* MnP-type palladium monosilicide (No. 62), at T = 600 K: DFT-r2SCAN median free path (heat carriers) 16 nm, median speed (heat carriers) 2.7 km/s, median lifetime (heat carriers) 5.5 ps
* Na$_{2}$BeSe$_{2}$ (No. 72), at T = 300 K: DFT-r2SCAN median free path (heat carriers) 15 nm, median speed (heat carriers) 2.2 km/s, median lifetime (heat carriers) 6.1 ps